According to PBE, Cu2AlGaO4 [P-3m1] (-1.6% biaxial strain in the (10-10) plane) has a strain energy per atom of 7.615 meV per atom and a mean in-plane stress σ∥ (positive = tensile) of -6.859 GPa.
According to PBEsol, NiFe3B2 [Fmm2] (ε = -3% along [001], all other strain components zero) has a net magnetization of 0.92 Bohr magnetons per atom.
At the vdW-DF-cx level, Cr3Ti3S [Cm] (+0.8% equibiaxial strain in (010)) shows a mean density of states in a window of roughly ±0.2 eV centred on EF of 0.727 states/eV per atom.
At the PBEsol level, NiMnB2P2 [Pm] shows a mean density of states in a window of roughly ±0.2 eV centred on EF of 0.397 states/eV per atom, a spin polarisation of the electronic states near the Fermi level of -7.54 % and a max. atomic spin moment ms of 1.512 μ_B.
At the MACE-MPA-0 (machine-learned potential) level, GaIn5As6 [Cm] ((001)-plane biaxial strain: +3.6%, cell clamped out of plane) shows a strain energy per atom of 26.84 meV per atom and a mean in-plane stress σ∥ (positive = tensile) of 3.832 GPa.
At the r²SCAN level, Ge11C [P3m1] shows a unit-cell edge length a of 3.908 angstrom, a c-axis length of 19.14 angstrom, a ρ_calc of 5.320 g/cm3, a mean nearest-neighbour (NN) spacing of 2.338 angstrom, a shortest C–neighbor distance in the first coordination shell of 1.988 angstrom and a largest C–ligand distance in the first coordination shell of 1.988 angstrom.
At the Stillinger-Weber (force field) level, Hg3STe2 [P3m1] shows a V/N of 30.5 Å^3/atom.
At the r²SCAN level, ZrTi2SrO6 [P4/mmm] (external pressure of 8 GPa) shows a V/N of 11.1 Å^3/atom.
According to Stillinger-Weber (force field), Zn3SeTe2 [P3m1] (remark: without LO-TO splitting) has a highest-frequency Γ mode without LO–TO splitting of 310 cm⁻¹.
At the PET-OMat-S (machine-learned potential) level, AlGa6Sb3As4 [R3m] shows a B0 of 52 GPa.
At the r²SCAN level, Al3P2As [P3m1] shows a computed energy gap of 1.71 eV.
At the PBE+D3(BJ) level, GaAuSSe [R3m] shows a ρ_calc of 6.633 g/cm3, a mean nearest-neighbour (NN) spacing of 2.378 angstrom, a unit-cell edge length a of 4.113 angstrom and a c-axis length of 19.36 angstrom.